monoclinic N4NbTa2Ti in P2/m; PBEsol; average DOS within approximately ±0.2 eV of the Fermi level 0.431 states/eV per atom
rhombohedral Co3RuSi8 in R-3m, +2.4% biaxial strain in the (0001) plane; SevenNet-0 (machine-learned potential); volume per atom 13.6 Å^3/atom
rhombohedral MoN5Ti4 in R-3m; PBE; average DOS within approximately ±0.2 eV of the Fermi level 0.422 states/eV per atom
HfTaSiGe in Pm; MACE-MPA-0 (machine-learned potential) (remark: without LO-TO splitting); highest-frequency Γ mode without LO–TO splitting 368 1/cm
cubic Al2NbTi in Fm-3m; r2SCAN+rVV10; volume per atom 16.3 Å^3/atom
tetragonal F2Ni2O in P4_2/nmc; PBE+U; volume per atom 17.4 Å^3/atom
L12 TiZn3 in Pm-3m; PBEsol; average DOS within approximately ±0.2 eV of the Fermi level 0.776 states/eV per atom; ⟨vF⟩ 3.580 10⁵ m/s; VRH shear modulus G 48.56 GPa; E_VRH 127.7 GPa; elastic tensor component C11 142.3 GPa; elastic tensor component C12 101.3 GPa
tetragonal HfMgO3 in P4mm, on the lattice of MgTiO3; r2SCAN; nearest-neighbor distance averaged over all atoms 1.967 Å; average distance from the Hf site to its 5 nearest neighbors 1.965 Å